Calculated properties

Within r2SCAN meta-GGA, monoclinic Sr₃CeTh₂N₆ [#12] is found to have an electron DOS effective mass of 5.7 m_e, a conduction-band effective DOS at room temperature of 3.4e+20 cm^-3, a CB1–CB2 separation of 0.01 eV, a hole effective mass mh* of 1.1 m_e, a hole density-of-states effective mass of 3.1 m_e and an effective DOS Nv (T = 300 K) of 1.3e+20 cm^-3.
Within r²SCAN+rVV10, monoclinic PdC₁₀N₂H₁₀Cl₄ [#12] is found to have an electron DOS effective mass of 5.2 m_e, a conduction-band effective DOS at room temperature of 3e+20 cm^-3, a CB1–CB2 separation of 0.68 eV, a hole effective mass mh* of 18 m_e, a hole density-of-states effective mass of 22 m_e and an effective DOS Nv (T = 300 K) of 2.6e+21 cm^-3.
Within r²SCAN+U, triclinic BaCr₂(SeO₃)₄ [#2] is found to have an electron DOS effective mass of 2.1 m_e, a conduction-band effective DOS at room temperature of 7.5e+19 cm^-3, a gap to the next-higher conduction band in the same spin channel of 0.14 eV, a hole effective mass mh* of 7.8 m_e, a hole density-of-states effective mass of 5.5 m_e and an effective DOS Nv (T = 300 K) of 3.3e+20 cm^-3.
Within r²SCAN+rVV10, BaAgAuTe2 [Cmme] is found to have an electron DOS effective mass of 0.90 m_e, a conduction-band effective DOS at room temperature of 2.1e+19 cm^-3, a CB1–CB2 separation of 0.17 eV, a hole effective mass mh* of 0.35 m_e, a hole density-of-states effective mass of 0.42 m_e and an effective DOS Nv (T = 300 K) of 6.9e+18 cm^-3.
Within r²SCAN+rVV10, orthorhombic KCeTeBr₂ [#63] is found to have an electron DOS effective mass of 1.4 m_e, a conduction-band effective DOS at room temperature of 4.1e+19 cm^-3, a gap to the next-higher conduction band in the same spin channel of 0.68 eV, a hole density-of-states effective mass of 25 m_e, an effective DOS Nv (T = 300 K) of 3.2e+21 cm^-3 and an energy separation to the next valence band of the same spin of 1.09 eV.
tetragonal NbOF₃ [#136] was studied in r²SCAN+rVV10, where its electron DOS effective mass equals 2.6 m_e, its conduction-band effective DOS at room temperature equals 1.1e+20 cm^-3, its CB1–CB2 separation equals 0.00 eV, its hole effective mass mh* equals 1.6 m_e, its hole density-of-states effective mass equals 15 m_e and its effective DOS Nv (T = 300 K) equals 1.4e+21 cm^-3.
rhombohedral CsBe₂(BO₃)F₂ [#155] was studied in r2SCAN meta-GGA, where its electron DOS effective mass equals 0.51 m_e, its conduction-band effective DOS at room temperature equals 9.3e+18 cm^-3, its CB1–CB2 separation equals 1.76 eV, its hole effective mass mh* equals 3.7 m_e, its hole density-of-states effective mass equals 7.0 m_e and its effective DOS Nv (T = 300 K) equals 4.6e+20 cm^-3.
Within r2SCAN meta-GGA, CuSnF6 [P-1] is found to have an electron DOS effective mass of 17 m_e, a conduction-band effective DOS at room temperature of 1.8e+21 cm^-3, a gap to the next-higher conduction band in the same spin channel of 2.16 eV, a hole effective mass mh* of 13 m_e, a hole density-of-states effective mass of 12 m_e and an effective DOS Nv (T = 300 K) of 1.1e+21 cm^-3.
Within r²SCAN+rVV10, monoclinic K₂TbYSe₄ [#10] is found to have an electron DOS effective mass of 1.3 m_e, a conduction-band effective DOS at room temperature of 3.8e+19 cm^-3, a CB1–CB2 separation of 0.00 eV, a hole effective mass mh* of 0.71 m_e, a hole density-of-states effective mass of 1.3 m_e and an effective DOS Nv (T = 300 K) of 3.9e+19 cm^-3.
TlPuCl4 [C2/c] was studied in r²SCAN+rVV10, where its electron DOS effective mass equals 11 m_e, its conduction-band effective DOS at room temperature equals 9.6e+20 cm^-3, its gap to the next-higher conduction band in the same spin channel equals 0.00 eV, its exchange splitting between the conduction band minima of the two spin channels equals 1.59 eV, its hole density-of-states effective mass equals 25 m_e and its effective DOS Nv (T = 300 K) equals 3.2e+21 cm^-3.
tetragonal ZnAu₂Br₄ [#121] was studied in r²SCAN+rVV10, where its electron DOS effective mass equals 0.22 m_e, its conduction-band effective DOS at room temperature equals 2.6e+18 cm^-3, its CB1–CB2 separation equals 3.12 eV, its hole effective mass mh* equals 1.6 m_e, its hole density-of-states effective mass equals 2.4 m_e and its effective DOS Nv (T = 300 K) equals 9.1e+19 cm^-3.
monoclinic Cs₂Pb₂S₃ [#14] was studied in r²SCAN+rVV10, where its electron DOS effective mass equals 0.44 m_e, its conduction-band effective DOS at room temperature equals 7.2e+18 cm^-3, its CB1–CB2 separation equals 0.37 eV, its hole effective mass mh* equals 0.63 m_e, its hole density-of-states effective mass equals 0.64 m_e and its effective DOS Nv (T = 300 K) equals 1.3e+19 cm^-3.
Within r2SCAN meta-GGA, NaCuTe [P4/nmm] is found to have an electron DOS effective mass of 0.15 m_e, a conduction-band effective DOS at room temperature of 1.4e+18 cm^-3, a CB1–CB2 separation of 0.40 eV, a hole effective mass mh* of 0.53 m_e, a hole density-of-states effective mass of 1.6 m_e and an effective DOS Nv (T = 300 K) of 5.2e+19 cm^-3.
Within r²SCAN+rVV10, Tl2TbDyS4 [P2/m] is found to have an electron DOS effective mass of 1.9 m_e, a conduction-band effective DOS at room temperature of 6.4e+19 cm^-3, a CB1–CB2 separation of 0.02 eV, a hole effective mass mh* of 0.36 m_e, a hole density-of-states effective mass of 0.40 m_e and an effective DOS Nv (T = 300 K) of 6.3e+18 cm^-3.
Within r²SCAN+rVV10, Ba2OTe [Cmcm] is found to have an electron DOS effective mass of 0.57 m_e, a conduction-band effective DOS at room temperature of 1.1e+19 cm^-3, a CB1–CB2 separation of 0.30 eV, a hole effective mass mh* of 0.59 m_e, a hole density-of-states effective mass of 1.3 m_e and an effective DOS Nv (T = 300 K) of 3.8e+19 cm^-3.
Within r2SCAN meta-GGA, vaterite-type GdBO₃ [#15] is found to have an electron DOS effective mass of 36 m_e, a conduction-band effective DOS at room temperature of 5.4e+21 cm^-3, a gap to the next-higher conduction band in the same spin channel of 0.00 eV, a hole effective mass mh* of 7.9 m_e, a hole density-of-states effective mass of 11 m_e and an effective DOS Nv (T = 300 K) of 9.1e+20 cm^-3.